DFT results

According to PBEsol on rescaled r2SCAN geometries, He_i migration in ZrSi2 in No. 63 (remark: not checked against measurements; reaching this path from the most stable site may cost more) has an energy barrier to diffusion parallel to the (010) plane uncorrected for zero-point vibrations of 1.56 eV and a diffusion barrier in the (010) plane with r2SCAN zero-point correction of 1.50 eV.